Within r2SCAN, an O atom (neighbours Zn at 2.01 Å (which has 3 O), Ga at 2.02 Å (4 O), Zn at 2.08 Å (4 O), In at 2.19 Å (5 O); 2.51 Å from the defect) at an O vacancy holding one H (charge +1; as H on metal; the missing O was bonded to 1 In, 1 Ga and 1 Zn; nearest metals Ga at 1.8 Å, Zn at 1.9 Å, In at 2.2 Å, Zn at 3.2 Å and Ga at 3.2 Å) in a-InGaZnO4 (cooling rate 270 K/ps) (remark: such values missed their lab check; a learned potential made the glass) is found to have a quadrupole coupling C_Q of ¹⁷O of 5.82 MHz and a field-gradient asymmetry η of 0.25.